strained cells' stresses (r²SCAN+rVV10) gives CdSbS2Br (C2/m) a longitudinal modulus, as AMSET was given it of 69 GPa.
DFT (r2SCAN) predicts that scandium aluminate (#185) (temperature: 900, carriers: electrons, doping: 19) has a longitudinal modulus, as AMSET was given it of 353 GPa.
strained cells' stresses (r²SCAN+rVV10) predicts that Sr5P8 (C2/m) has a longitudinal modulus, as AMSET was given it of 98 GPa.
strained cells' stresses (r²SCAN) gives GaMg₂CuTe₄ (#121) a longitudinal modulus, as AMSET was given it of 69 GPa.
strained cells' stresses (r²SCAN+rVV10) gives InCdPS (#160) a longitudinal modulus, as AMSET was given it of 100 GPa.
strained cells' stresses (r²SCAN) predicts that Cd₄GeSe₆ (#9) has a longitudinal modulus, as AMSET was given it of 57 GPa.
strained cells' stresses (r²SCAN+rVV10) predicts that GaAgTeS (#9) has a longitudinal modulus, as AMSET was given it of 82 GPa.
strained cells' stresses (r²SCAN+rVV10) gives In₂Ag₂TeS₃ (#5) a longitudinal modulus, as AMSET was given it of 73 GPa.
strained cells' stresses (r²SCAN) predicts that AuNa₂P (#63) has a longitudinal modulus, as AMSET was given it of 59 GPa.
strained cells' stresses (r²SCAN+rVV10) gives Ba₃SbBO₃ (#194) a longitudinal modulus, as AMSET was given it of 89 GPa.
strained cells' stresses (r²SCAN) gives AlGaSb₂ (#122) (temperature: 900, bands: hse06, carriers: electrons, doping: 19) a longitudinal modulus, as AMSET was given it of 100 GPa.
strained cells' stresses (r²SCAN+rVV10) gives BeMgTe₂ (#122) a longitudinal modulus, as AMSET was given it of 79 GPa.
strained cells' stresses (r²SCAN+rVV10) predicts that GeSi2Se6 (C2/c) has a longitudinal modulus, as AMSET was given it of 51 GPa.
strained cells' stresses (r²SCAN+rVV10) gives ScBiTe₃ (#10) (temperature: 600, bands: hse06, carriers: electrons, doping: 19) a longitudinal modulus, as AMSET was given it of 54 GPa.
strained cells' stresses (r²SCAN) predicts that PdSr₄O₆ (#167) has a longitudinal modulus, as AMSET was given it of 177 GPa.
strained cells' stresses (r²SCAN) gives Ba₃Sb₂P (#189) a longitudinal modulus, as AMSET was given it of 54 GPa.
strained cells' stresses (r²SCAN+rVV10) gives Cd₂CaTe₃ (#9) a longitudinal modulus, as AMSET was given it of 46 GPa.
strained cells' stresses (r²SCAN+rVV10) predicts that Cd5Ga2Se8 (I-4m2) has a longitudinal modulus, as AMSET was given it of 68 GPa.
strained cells' stresses (r²SCAN+rVV10) gives Cd₂MgS₃ (#44) a longitudinal modulus, as AMSET was given it of 85 GPa.
strained cells' stresses (r²SCAN+rVV10) predicts that Mg₂GeSe₄ (#62) has a longitudinal modulus, as AMSET was given it of 85 GPa.
strained cells' stresses (r²SCAN) gives AlCdCuS₃ (#8) a longitudinal modulus, as AMSET was given it of 113 GPa.
strained cells' stresses (r²SCAN) predicts that GaNaS₂ (#122) has a longitudinal modulus, as AMSET was given it of 56 GPa.
strained cells' stresses (r²SCAN+rVV10) gives AgTl₃Te₂ (#14) a longitudinal modulus, as AMSET was given it of 43 GPa.
strained cells' stresses (r²SCAN) gives GaZnAgS₃ (#21) (temperature: 300, bands: hse06, carriers: holes, doping: 19) a longitudinal modulus, as AMSET was given it of 105 GPa.